Formula, Case, Functional, Average DOS within approximately ±0.2 eV of the Fermi level [states/eV per atom], Spin polarization ratio near the Fermi energy [%], max. atomic spin moment ms [μ_B], Strain energy [meV per atom], avg. in-plane stress (+ = tension) [GPa]
CeScSi-type GdTiGe, "(001) biaxial strain, ε = -3%", PBEsol, 1.020, -12.98, 7.031, 20.32, -5.039